Calculated properties

Crystal; System; Theory; Remark; Result
Si–Cl bond cleavage in SiH3-Cl by HF2⁻ in aqueous solution; 3 additional explicit H₂O, etchant at 1 mol L⁻¹, alternative pathway (associative) rather than the lowest found; PBE0-D3(BJ)/SMD//B3LYP-D4; "this method missed its lab check; rough, as a constrained structure stands in for a saddle"; largest free energy barrier at 25 °C measured from the reactants or any preceding minimum 30.4 kJ mol⁻¹
sinoite (disilicon dinitride oxide); zinc atom occupying a silicon lattice site (Zn_Si), net magnetization 3 μB (q = +1), 2 μB (q = 0), metastable geometry for q = 0; DD-r2SCAN; "the spin is unsure; such values missed their lab check"; "vertical emission energy for radiative electron capture at charge state +1 5.55 eV; vertical photoionisation energy for electron release from charge state 0 7.60 eV; vertical luminescence energy for valence-band hole capture, initial defect charge 0 0.45 eV; vertical photoionisation energy for hole release from charge state +1 2.50 eV"